{"formula": "bare Si(100), with buckled dimers (p(2×2))", "case": "reaction Si(OEt)4 → Si(OEt)3* + OEt* (dissociative adsorption), 1.18 nm² cell", "xc": "r2SCAN+rVV10", "Si···Si distance at the TS (bond formation) [Å]": 2.59, "saddle-point distance R(O···Si) of the bond formed in the reaction [Å]": 1.76, "TS bond length of the scissile Si-O bond [Å]": 1.90}